Crystal	Space group	System	Functional	G_ads/G_total (ballistic, adsorbed F) [%]	Proportion of the total ballistic conductance G_bal in atomic plane 1 from the top (a plane of aluminum) [%]	Proportion of the total ballistic conductance G_bal in atomic plane 2 from the top (a plane of ruthenium) [%]	Proportion of the total ballistic conductance G_bal in atomic plane 3 from the top (a plane of aluminum) [%]	Proportion of the total ballistic conductance G_bal in atomic plane 4 from the top (a plane of ruthenium) [%]	Proportion of the total ballistic conductance G_bal in atomic plane 5 from the top (a plane of aluminum) [%]
RuAl	Pm-3m	free-standing 1.12 nm thick (111) film, 13 atomic layers, both faces Al-terminated, with 6.5 F atoms/nm² adsorbed in an ordered layer on the top face, 300 K, current along [10-1], by projection on atomic spheres	r²SCAN	0.7	1.0	17.9	0.8	14.3	0.3